Computed values

Bi2InO5 (Pnma) by r2SCAN => density 8.56 g/cm³, energy above competing phases 97 meV/atom, cohesive energy 3.95 eV/atom, states at Fermi level 0.18 per eV per atom
SrCu2Ga (No. 166) by r²SCAN+rVV10 => density 5.78 g/cm³, energy above competing phases -9 meV/atom, cohesive energy 3.57 eV/atom, states at Fermi level 0.45 per eV per atom
PdSb2 (Pa-3) by r2SCAN => density 8.37 g/cm³, energy above competing phases -41 meV/atom, cohesive energy 3.41 eV/atom, states at Fermi level 0.29 per eV per atom [experiment: density = 8.625 g/cm³ (pyrite, 298 K)]
SrCoP2O7 (No. 14) by r²SCAN+U => density 3.81 g/cm³, energy above competing phases -7 meV/atom
La3Mg4Si4 (No. 71) by r2SCAN => density 4.14 g/cm³, energy above competing phases 58 meV/atom, cohesive energy 3.90 eV/atom, states at Fermi level 0.41 per eV per atom
ordered Ge0.5Si0.5S2 (No. 82) by SCAN => density 2.74 g/cm³
SrZrGe2O7 (No. 14) by r²SCAN+rVV10 => density 4.69 g/cm³, energy above competing phases 32 meV/atom, cohesive energy 5.98 eV/atom
FeCoSn4 (No. 97) by r2SCAN => density 8.57 g/cm³, energy above competing phases 216 meV/atom, cohesive energy 3.56 eV/atom, states at Fermi level 0.43 per eV per atom
AgBi4Te7 (No. 164) by r²SCAN+D4 => density 7.66 g/cm³, energy above competing phases 27 meV/atom, states at Fermi level 0.54 per eV per atom
η-Ti3Cu3O by r2SCAN => density 6.68 g/cm³, energy above competing phases 4 meV/atom, cohesive energy 4.99 eV/atom, states at Fermi level 0.59 per eV per atom
cubic Mg2Ge by r2SCAN => density 3.12 g/cm³, energy above competing phases -101 meV/atom, cohesive energy 2.79 eV/atom [experiment: density = 3.09 g/cm³ (cubic)]
hexagonal K3Bi (No. 194) by optB86b-vdW => density 3.08 g/cm³, energy above competing phases -97 meV/atom [experiment: density = 2.98 g/cm³ (hexagonal, calculated density)]